{"formula": "Mo4 Ta1 W2", "sg": "Cm, #8", "xc": "PET-OMAD-S (machine-learned potential)", "lowest optical phonon at the zone centre (negative if imaginary) [cm⁻¹]": 108.9}
{"formula": "Ca3 N2", "sg": "P-3m1, #164", "xc": "HSE06 hybrid DFT", "volume [Å³ per atom]": 17}
{"formula": "ε-Ni3N", "case": "S_N, 25% S doping", "xc": "r2SCAN+rVV10", "density of states within about 0.4 eV of the Fermi level [states/eV per atom]": 0.573}
{"formula": "(001) Cu1 O8 P2 Zn2 surface", "sg": "P-1, #2", "case": "6.1 Å thick film", "xc": "HSE06 hybrid DFT", "calculated band gap [eV]": 3.7}